Computed values

Compound  Symmetry  Case  Method  Result
Ba2P  Fm-3m  -  HSE06 hybrid DFT  volume per atom 37.4 A^3/atom
Na2Ga2STe3  P3m1  -  r2SCAN+D3(BJ)  frequency of the lowest Γ-point optical mode (negative values denote imaginary frequencies) -43.08 cm⁻¹
CsBe₄P₃  P4/mmm  -1% [100] uniaxial strain  GAM  strain-induced change in total energy 0.816 meV per atom; tension-positive uniaxial stress -1.509 GPa
AgNiP  P4/nmm  -  optB86b-vdW  DOS within ~0.2 eV of EF 0.710 states/eV per atom